Computed values

| Formula | Symmetry | Functional | Result |
|---|---|---|---|
| monoclinic SrPb₂IrO₆ | P2₁/c | DFT-r2SCAN | orbital-resolved DOS at EF for Sr 4d (eV⁻¹ per Sr atom) 0.006; orbital-resolved DOS at EF for Pb 6s (eV⁻¹ per Pb atom) 0.010; orbital-resolved DOS at EF for Pb 6p (eV⁻¹ per Pb atom) 0.016; orbital-resolved DOS at EF for Ir 5d (eV⁻¹ per Ir atom) 0.18; orbital-resolved DOS at EF for O 2p (eV⁻¹ per O atom) 0.028 |
| Cu2MnTi3S8 | R-3m | DFT-r2SCAN | orbital-resolved DOS at EF for Cu 3d (eV⁻¹ per Cu atom) 0.10; orbital-resolved DOS at EF for Mn 3d (eV⁻¹ per Mn atom) 0.34; orbital-resolved DOS at EF for Ti 3d (eV⁻¹ per Ti atom) 0.75; orbital-resolved DOS at EF for S 3p (eV⁻¹ per S atom) 0.13 |
| orthorhombic HfVMn | Amm2 | DFT-r2SCAN | orbital-resolved DOS at EF for Hf 5d (eV⁻¹ per Hf atom) 0.78; orbital-resolved DOS at EF for V 3d (eV⁻¹ per V atom) 0.85; orbital-resolved DOS at EF for Mn 3d (eV⁻¹ per Mn atom) 0.69 |
| NbV2Co9 | P4/mmm | DFT-r2SCAN | orbital-resolved DOS at EF for Nb 4d (eV⁻¹ per Nb atom) 0.099; orbital-resolved DOS at EF for V 3d (eV⁻¹ per V atom) 0.22; orbital-resolved DOS at EF for Co 3d (eV⁻¹ per Co atom) 0.65 |
| La2Co3IrSi4 | P-4m2 | DFT-r2SCAN | orbital-resolved DOS at EF for La 5d (eV⁻¹ per La atom) 0.54; orbital-resolved DOS at EF for La 4f (eV⁻¹ per La atom) 0.070; orbital-resolved DOS at EF for Co 3d (eV⁻¹ per Co atom) 0.54; orbital-resolved DOS at EF for Ir 5d (eV⁻¹ per Ir atom) 0.22; orbital-resolved DOS at EF for Si 3p (eV⁻¹ per Si atom) 0.21 |
| cubic Ni₅AlSe₈ | F-43m | DFT-r2SCAN | orbital-resolved DOS at EF for Al 3p (eV⁻¹ per Al atom) 0.031; orbital-resolved DOS at EF for Ni 3d (eV⁻¹ per Ni atom) 0.41; orbital-resolved DOS at EF for Se 4p (eV⁻¹ per Se atom) 0.32 |
| orthorhombic VWPt₂ | Cmmm | DFT-r2SCAN | orbital-resolved DOS at EF for V 3d (eV⁻¹ per V atom) 0.75; orbital-resolved DOS at EF for W 5d (eV⁻¹ per W atom) 0.80; orbital-resolved DOS at EF for Pt 5d (eV⁻¹ per Pt atom) 0.23 |
| rhombohedral MgHfZn₁₇ | R3m | DFT-r2SCAN | orbital-resolved DOS at EF for Hf 5d (eV⁻¹ per Hf atom) 0.71; orbital-resolved DOS at EF for Zn 3d (eV⁻¹ per Zn atom) 0.006 |
| heazlewoodite (Ni₃S₂) | - | DFT-r2SCAN | orbital-resolved DOS at EF for Ni 3d (eV⁻¹ per Ni atom) 0.48; orbital-resolved DOS at EF for S 3p (eV⁻¹ per S atom) 0.21 |
| monoclinic ordered La₃SbTe₀.₅S₁.₅ | C2/m | r2SCAN+rVV10 | orbital-resolved DOS at EF for La 5d (eV⁻¹ per La atom) 0.60; orbital-resolved DOS at EF for La 4f (eV⁻¹ per La atom) 0.12; orbital-resolved DOS at EF for Sb 5s (eV⁻¹ per Sb atom) 0.002; orbital-resolved DOS at EF for Sb 5p (eV⁻¹ per Sb atom) 0.12; orbital-resolved DOS at EF for Te 5s (eV⁻¹ per Te atom) 0.002; orbital-resolved DOS at EF for Te 5p (eV⁻¹ per Te atom) 0.057 |
| CaPtZn | Cmcm | DFT-r2SCAN | orbital-resolved DOS at EF for Ca 3d (eV⁻¹ per Ca atom) 0.36; orbital-resolved DOS at EF for Pt 5d (eV⁻¹ per Pt atom) 0.16; orbital-resolved DOS at EF for Zn 3d (eV⁻¹ per Zn atom) 0.011 |
| ScHfPt2 | Cmcm | DFT-r2SCAN | orbital-resolved DOS at EF for Sc 3d (eV⁻¹ per Sc atom) 0.48; orbital-resolved DOS at EF for Hf 5d (eV⁻¹ per Hf atom) 0.63; orbital-resolved DOS at EF for Pt 5d (eV⁻¹ per Pt atom) 0.15 |